Calculated properties

formula & case & functional & remark & net magnetic moment (spin only) in charge state +2 [μB] & length of the shortest bond formed by the Si atom, with O, charge state +2 [Å] & q_IAO(Si), charge state +2 [e] \\
\hline
Si_C near the SiO2/4H-SiC heterointerface, model 3 with both polar faces & distance 0.5 Å into the 4H-SiC layer from interface 2, 4H-SiC C-face (000-1) / SiO2, site with 4 bonds to Si & HSE06 & one site in one model & 0.00 & 1.982 & 0.24 \\